Simulation summary

C$_{14}$H$_{12}$Cl$_6$Si$_2$ (P$\bar{1}$, no. 2), biaxially strained by +1.5% in the (001) plane, cell otherwise fixed by rVV10 → strain energy 0.389 meV per atom, average in-plane normal stress (+ tensile, − compressive) 0.405 GPa
Sr2InBi5 (Cmmm), +4.5% shear strain between [100] and [010] by GGA-PBEsol (remark: doubtful) → strain energy 5.368 meV per atom